- gas-phase dissociative ionization e⁻ + RhCp(CO) → RhCp⁺ + CO + 2 e⁻: CCSD(T)//ωB97X-D3(BJ) (remark: not checked against measurements; some of this molecule's thresholds have a large triples correction; a ground state's spin is unsure) 0 K thermochemical threshold energy 8.50 eV
- Rh (Fm-3m, No. 225), Rh-site S impurity at the 60° dislocation (b = 1/2⟨110⟩), Burgers vector 1/2⟨110⟩, line along ⟨110⟩, glide plane (111), one defect per 8.0 Å of line: GGA-PBEsol (remark: the same calculation in r2SCAN missed its lab check in other metals) defect–dislocation interaction energy, with attraction counted as positive 0.88 eV
- HfO₂:(Ca,Mo) in the polar Pca2₁ phase, on 6.25% and 6.25% of cation sites respectively, stress-free, one quasi-random Hf28Ca2Mo2O64 cell: r2SCAN+rVV10 (remark: not checked against measurements) ⟨ε_∞⟩ 4.94
- wurtzite GaN (P63mc), Fe on Ga's site, charge -1, spin 2, about Cs symmetry, nucleus: Ga with 4 N at 1.92 to 1.96 Å, 3.15 Å from the atom with the most spin: HSE (remark: the isotropic part lacks core polarization) ⁶⁹Ga isotropic hyperfine coupling 9.76 MHz, Ga-69 dipolar hyperfine constant A_dip (A∥ = A_iso + 2A_dip) 0.73 MHz